Computed values

| compound | space group | system | theory | remark | result |
|---|---|---|---|---|---|
| the aqueous equilibrium [Ru(C2HO4)(H2O)5]⁺ ⇌ [Ru(C2O4)(H2O)4] + H2O + H⁺ | - | ligand, in any protonation state: oxalate | ωB97M-V/SMD//B3LYP-D4 with 12 explicit outer waters plus a DLPNO-CCSD(T) correction found without them | the same calculation in ωB97M-V/SMD missed its lab check; the method's mean absolute error on like measurements is 1.9 log units | −log₁₀ Ka (T = 25 °C) 0.6 |
| rutile (TiO2) | - | interstitial Cl, optimal growth conditions for doping, Cl at -1.2 eV on a chemical-potential scale where the pure element is 0 | r2SCAN with HSE06 band edges | a lower state may be missing; an unsure finite-size correction; the guest may have taken a host atom's site; not checked against measurements | defect formation energy ΔHD,q (q = +5, EF = EV) -1.52 eV |
| α-Al2O3 | R-3c | Ga replacing Al complexed with Hf replacing Al, charge 0, spin 1/2, about C3 symmetry, nucleus: O with 4 Al at 1.86 to 1.99 Å, 4.95 Å from the atom with the most spin, mean of 3 alike | HSE06 | this charge is never the stable one | isotropic ¹⁷O hyperfine constant A_iso -3.60 MHz; ¹⁷O anisotropic hfi parameter (A∥ − a)/2 -0.66 MHz; ¹⁷O CQ 3.11 MHz; asymmetry parameter η 0.41; atomic spin population (Voronoi partitioning) 0.004 electrons; net p-electron spin within the atom's projector augmented-wave sphere 0.003 electrons |
| ferroelectric Pca2_1 Hf0.5Zr0.5O2(001) film sandwiched between Ta-terminated TaN(111) electrodes under short-circuit conditions | - | 8 cation planes thick, ordered alloy, rock-salt TaN strained to fit the film, abrupt single-domain model, polarization counted from cubic fluorite, with 1/2 O removed and 1/2 F added for each outermost cation at its top interface, polarized away from the top interface, planes counted from the interface that the polarization points away from | r2SCAN+rVV10 | not checked against measurements | LDOS at EF (cation plane 7) 0.0068 per eV per cation; LDOS at EF (cation plane 8) 0.14 per eV per cation |
| gas-phase dissociative ionization e⁻ + Ru(allyl)I(CO) → Ru(allyl)(CO)⁺ + I + 2 e⁻ | - | - | CCSD(T)//ωB97X-D3(BJ) | not checked against measurements; some of this molecule's thresholds have a large triples correction | 0 K thermochemical limit for the reaction 9.94 eV |
| H_i in a-In-Sn-O (In:Sn = 1:1) | - | +1 charge, hydroxyl H on an O linked to In at 2.16, 2.16 Å, next O at 1.63 Å from H | r²SCAN | a learned potential made the glass; this method's wavenumbers just missed their lab check | harmonic wavenumber of the O–H stretching mode 3010 1/cm; d_O-H 0.999 angstrom; Bader charge of the hydrogen atom 0.61 e |
| zincblende CdS | F-43m | interstitial Ni | DD-RSH-CAM | - | closest nickel–sulfur distance, charge state +2 2.40 angstrom; closest nickel–sulfur distance, charge state +1 2.47 angstrom |
| In-substituted polar orthorhombic ZrO2 with In on 6.25% of cation sites and 1.56% of the O sites vacant to compensate it | - | uniform switching with polar-spacer interchange, (001) film, ε_biax = -2%, one quasirandom Zr30In2O63 cell | r2SCAN+rVV10 | not checked against measurements | ferroelectric switching barrier 37.6 meV per formula unit; relative energy of the reversed state (initial state = 0, dopants not redistributed) 13.9 meV per formula unit; c-axis spontaneous polarization, half the polarization change on switching 55.3 μC/cm2 |
| hydrogenated amorphous silicon carbonitride (SiCN:H) with 21% H (modelled as Si46N32C26H28) | - | one Kr atom, at one cell's bottleneck, in a ring of 10 Si, 7 C and 3 N atoms, centred 1.73 Å from the nearest atom of the undisturbed glass, closest contact Kr to H 2.34 Å | transition-state theory on r2SCAN+rVV10 | not checked against measurements; the glass is a bond-switching model; uncertain by an order of magnitude or more; a real film may be far more permeable | log10 permeability coefficient (mol m⁻¹ s⁻¹ Pa⁻¹) for that cell at 25 °C, dilute gas -33.6; log10 permeability coefficient (mol m⁻¹ s⁻¹ Pa⁻¹) for that cell at 200 °C, dilute gas -26.4; log10 permeability coefficient (mol m⁻¹ s⁻¹ Pa⁻¹) for that cell at 400 °C, dilute gas -22.7 |
| H_i near the a-La2O3/a-SiO2 interface | - | d = 4.0 Å from interface 1 into a-La2O3, bonding: 1 O (q = +2), 2 La (q = -1) | HSE06 | one site in one model; the H stays a proton, with its electrons on the stack's own atoms; a charge may be bound only by the small cell; its depth differs with its charge; this method missed its lab check | effective electron correlation energy, U_eff, of the defect in charge state 0 -1.78 eV |
| substitutional Bi on the Ti site in amorphous TiB2 | - | mean across local environments, one per site | RPBE on r2SCAN geometries | not checked against measurements; a learned potential made the glass | substitution energy relative to bulk Bi and bulk Ti 5.86 eV |
| the aqueous cleavage of the Si-N bond of Si(NHSiH3)(OH)2-NHSiH3 (a cluster model of silicon nitride) by H3PO4 with H3O⁺ | - | 3 further explicit waters, etchant at 1 mol/L, its parts already together, associative path | PBE0-D3(BJ)/SMD//B3LYP-D4 | this method missed its lab check; ωB97M-V's Si-N barriers are far below those from measured etch rates | activation free energy at 25 °C (largest rise from the reactants or any earlier minimum, on or off the pathway) 30.8 kJ/mol; log₁₀(k_TST/s⁻¹) per bond (25 °C, [preassociated etchant] = 1 M) 7.4 |